Crystal, Space group, System, Method, Bulk elastic modulus [GPa], experiment
Cd₂AsCl, P3m1, -, PBE, 25, -
CuPt-ordered AlGaAs₂, -, -, GFN1-xTB (tight binding), 61, -
MnFePdNi₅, Amm2, -, MACE-MPA-0 (machine-learned potential), 190, -
Pt₃Ag, Pm3̄m, lattice parameters set to Pt₃Zn values, PBEsol, 313, -
Ce₂SbBi, R3̄m, -, PET-OMat-S (machine-learned potential), 56, -
Na₆S₅O, P3, -, MACE-MPA-0 (machine-learned potential), 27, -
rock-salt zirconium nitride, -, -, PET-OMat-S (machine-learned potential), 239, bulk modulus 248 GPa
CsKF2, P4/mmm, -, PBE+D3, 27, -
B2 TiRu, Pm3̄m, -, r²SCAN+rVV10, 239, -
CrFeCoNi, Pmm2, -, MEAM (force field), 195, "CrFeCoNi (fcc, Fm-3m): bulk modulus 206 GPa (3rd-order Birch-Murnaghan fit, high-pressure XRD)"
WRuO₄, P4̄2₁m, -, PET-MAD-S 1.6 (machine-learned potential), 239, -
In₈P₅As₂Sb, R3m, -, PET-OMat-S (machine-learned potential), 51, -